- half-Heusler TaFeSb (F-43m): PBEsol static k value 35.6
- C1 Mo1 N1 Ru1 (P-6m2, no. 187): MACE-MPA-0 (machine-learned potential) softest optical mode frequency at q = 0 (negative if unstable) 41.29 cm-1
- ordered Sn0.5Ge1.5Pb (I-4m2, no. 119), +0.75% biaxial strain parallel to (001): PET-MAD-S 1.6 (machine-learned potential) volume per atom 31.4 Å3/atom
- β-silicon nitride (P6_3/m, no. 176), uniaxial strain ∥ [1-100]: +3.6%, transverse dimensions constant: PBEsol (remark: doubtful) electron band mass 0.69 m_0; vs experimental value: Si3N4 (amorphous): electron mass = 0.5 m_e (film, approximate value)
- PtPd2NiSi4 (Pm), -1% biaxial strain in the (001) plane: MACE-MPA-0 (machine-learned potential) strain energy 1.946 meV atom⁻¹, avg. in-plane stress (+ = tension) -2.218 GPa
- Zn4S3Se (P3m1): Stillinger-Weber (force field) incompressibility 84 GPa
- CuAu-ordered In0.5Ga0.5Sb, uniaxial [110] strain of +2%: PBEsol strain energy 1.609 meV atom⁻¹, applied uniaxial stress (σ > 0 for tension) 0.904 GPa
- AuCu3-type ScIn3 (Pm-3m, no. 221), -0.5% biaxial strain parallel to (111): r2SCAN strain energy 0.459 meV atom⁻¹, avg. in-plane stress (+ = tension) -0.583 GPa
- O7 Sc2 Ti2 (C2/m, no. 12), (010) plane strained biaxially by +1.5%, remaining dimensions unchanged: PBE (remark: doubtful) m_h* (harmonic average over directions) 1.602 m_0
- Pb (lead) (Fd-3m, no. 227), under an applied pressure of 1.5 GPa: PBE incompressibility 32 GPa; vs experimental value: Pb (Fm-3m) at ambient pressure: bulk modulus = 43 GPa (298 K, isothermal)
- C1 N1 Ta4 (P31m, no. 157): SevenNet-0 (machine-learned potential) isotropic shear modulus μ (Hill approximation) 75.88 GPa, Hill Young's modulus E_H 208.7 GPa, elastic stiffness coefficient c11 376.3 GPa, elastic stiffness coefficient c12 228.0 GPa, elastic stiffness coefficient c13 230.6 GPa, elastic stiffness coefficient c33 372.0 GPa
- ordered AlTe0.5Se0.25S0.25 (Pm, no. 6), -0.5% biaxial strain parallel to (100): PET-OMat-S (machine-learned potential) strain energy 0.239 meV atom⁻¹, avg. in-plane stress (+ = tension) -0.247 GPa
- ordered Ge0.25Si0.75C (P3m1, no. 156): revPBE electron band mass 0.49 m_0
- InGaZnO4 (IGZO) (R3m, no. 160), -2.4% biaxial strain parallel to (0001): PBEsol volume per atom 11.4 Å3/atom
- C2 Ga1 Ta1 (P6_3mc, no. 186): revPBE calculated E_gap 0.60 eV
- Ge7Si3 (R3m): Tersoff (force field) (remark: without LO-TO splitting) ω_max(Γ) 496 cm-1
- Fe3 Ni8 Pt1 (Pmmm, no. 47): PBEsol ΔH_f -0.10 eV/atom
- GaSb (gallium antimonide): vdW-DF-cx hardness (Vickers, empirical estimate) 4.398 GPa, longitudinal wave velocity of the polycrystalline aggregate 4.020 km/s, v_t (polycrystal) 2.298 km/s, θ_D from elastic constants 247.9 K; vs experimental value: microindentation hardness = 469 kgf/mm², or 4.6 GPa, longitudinal speed of sound = 4.3 km/s, transverse speed of sound = 2.52 km/s, Debye temperature = 269 K (zincblende, calorimetric, low-temperature limit)
- Sr2HfZrO6 (I4/m), +0.8% biaxial strain in the (001) plane: PBEsol a-axis lattice constant 5.772 Å, c-axis lattice parameter 8.259 Å, density ρ 6.530 g/cm³, average distance from each atom to its closest neighbor 2.177 Å, minimum first-shell coordination distance d_min of Zr 2.074 Å, maximum first-shell bond length around zirconium 2.100 Å
- ordered SrHf0.5Ti0.5O3 (Amm2, no. 38), +3% biaxial strain parallel to (001): GLLB-SC electron band mass 2.73 m_0
- Ba1 O6 Pb1 Zr2 (P4/mmm, no. 123), uniaxial [110] strain of +3%: PBEsol volume per atom 14.7 Å3/atom
- CdMnCl4, sheet, -2% uniaxial strain in its plane, at right angles to a shortest lattice vector: PBEsol (remark: doubtful) electron band mass 1.65 m_0
- As1 B1 C2 (Pmm2, no. 25), +1% biaxial strain parallel to (100): PBEsol a-axis lattice constant 2.922 Å, b-axis lattice constant 2.968 Å, c-axis lattice parameter 4.304 Å, density ρ 4.883 g/cm³, average distance from each atom to its closest neighbor 1.763 Å, minimum first-shell coordination distance d_min of B 1.700 Å
- ordered GeTe0.25Se0.75 (R3m, no. 160), uniaxial [0001] strain of +1.2%: PBEsol volume per atom 23.3 Å3/atom